Computed values

Q: What does PBEsol give for Y5Si2O12 (space group C2/m)?
A: The elastic-constant Debye temperature T_D is 582.7 K.

Q: What does r2SCAN give for CuNbAl₂ (space group P4/mmm)?
A: The elastic-constant Debye temperature T_D is 538.1 K.

Task: estimate the PBEsol result for AgHg₂BSe₄ (space group Pmn2₁).
Answer: elastic-constant Debye temperature T_D 186.4 K

Q: What does PBEsol give for Cd₄Zn₃Se₇ (space group R3m)?
A: The elastic-constant Debye temperature T_D is 210.9 K.